Simulation summary

CH3/Mo(111)
functional: RPBE//rev-vdW-DF2
remark: the same calculation in rev-vdW-DF2 missed its lab check
adsorption energy (negative if bound): -1.88 eV
formation energy (against CH4(g) and H2(g)): 0.49 eV

atomic N on the hydroxylated monoclinic HfO2(001) surface carrying 7.6 bridging OH groups per nm², surface coverage 0.95 /nm²
functional: HSE06-D3//r2SCAN+rVV10
remark: not checked against measurements; a bond of the surface opens
adsorption energy (negative if bound): -1.65 eV
adsorption energy (against half a free N2 molecule): 3.25 eV

Sb(OEt)3 adsorbed on α-cristobalite SiO2(101) with 4.9 single silanols per nm², adsorbed without dissociation, 0.61/nm²
functional: HSE06-D3//r2SCAN+rVV10
remark: the same calculation in r2SCAN+rVV10 missed its lab check
adsorption energy (negative if bound): -1.41 eV

AlMe3 adsorbed on Si(111), with one F on each top Si atom, coverage 0.87 per nm², intact
functional: r2SCAN+rVV10
remark: not checked against measurements; an idealized termination; counts from the monomer, though the vapour can be largely dimers
adsorption energy (negative if bound): -0.38 eV

MoO2Cl2 adsorbed on fluorinated anatase TiO2(101), with 5.2 terminal F and 5.2 bridging F per nm², coverage 0.86 per nm², intact
functional: ωB97M-V//r2SCAN+rVV10
remark: not checked against measurements; at best metastable, as a reacted form is lower in r2SCAN+rVV10
adsorption energy (negative if bound): -0.44 eV

TaF5/α-Al2O3(0001) adsorption system, fluorinated surface with 15.3 bridging fluorine atoms/nm², adsorbed without dissociation, 0.73/nm²
functional: ωB97M-V//r2SCAN+rVV10
remark: not checked against measurements; counts from the monomer, though the vapour can be largely dimers
adsorption energy (negative if bound): -0.35 eV

Si(OEt)4 adsorbed on bare Cu(111), adsorbed without dissociation, 0.67/nm²
functional: vdW-DF2
remark: the same calculation in r2SCAN+rVV10 missed its lab check
adsorption energy (negative if bound): -0.77 eV

SF6 adsorbed on TiN(111) terminated by a complete O layer on the sites of the next N layer, adsorbed without dissociation, 1.08/nm²
functional: r2SCAN+rVV10
remark: not checked against measurements; an idealized termination; at best metastable, as a reacted form is lower in r2SCAN+rVV10
adsorption energy (negative if bound): -0.27 eV

SiH2 on Ru(0001) with one hcp-hollow O per four surface Ru atoms in a (2×2) arrangement, adsorbed without dissociation, 0.99/nm²
functional: rev-vdW-DF2
remark: not checked against measurements; a bond of the surface opens
adsorption energy (negative if bound): -4.19 eV

XeF2 adsorption complex on hydroxylated wz-ZnO(10-10) (3.0 terminal OH/nm², 3.0 bridging OH/nm², 3.0 H2O/nm²), adsorbed without dissociation, 0.75/nm²
functional: ωB97M-V//r2SCAN+rVV10
remark: not checked against measurements; at best metastable, as a reacted form is lower in r2SCAN+rVV10
adsorption energy (negative if bound): -0.47 eV

[CH3][N]1[SiH]2[N]([CH3])[C]12[CH3] adsorbed on Co(0001)
functional: optB88-vdW//rev-vdW-DF2
remark: the same calculation in rev-vdW-DF2 missed its lab check; some starts fell apart, so it may be short-lived
adsorption energy (negative if bound): -3.33 eV
formation energy (against CH4(g), NH3(g), SiH4(g) and H2(g)): 1.98 eV

Si(OEt)4 adsorbed on β-Si3N4(0001) with 6.0 F and 6.0 NH per nm², coverage 0.67 per nm², intact
functional: r2SCAN+rVV10
remark: not checked against measurements
adsorption energy (negative if bound): -0.85 eV

CH3OH/Pt(111)
functional: RPBE//rev-vdW-DF2
remark: the same calculation in rev-vdW-DF2 missed its lab check
adsorption energy (negative if bound): 0.06 eV
formation energy (against CH4(g), H2O(g) and H2(g)): 1.34 eV

SiF4 adsorbed on a free monolayer of MoS2, coverage 0.72 per nm², intact
functional: rev-vdW-DF2//r2SCAN+rVV10
remark: not checked against measurements
adsorption energy (negative if bound): -0.20 eV

(3-aminopropyl)triethoxysilane adsorbed on Si0.5Ge0.5(100)-(2×1), with one H on each dimer atom, adsorbed without dissociation, 0.41/nm²
functional: ωB97M-V//r2SCAN+rVV10
remark: not checked against measurements; one random arrangement of the alloy
adsorption energy (negative if bound): -0.80 eV

C2H2/Rh(111)
functional: RPBE//rev-vdW-DF2
remark: the same calculation in rev-vdW-DF2 missed its lab check
adsorption energy (negative if bound): -2.10 eV
formation energy (against CH4(g) and H2(g)): 2.44 eV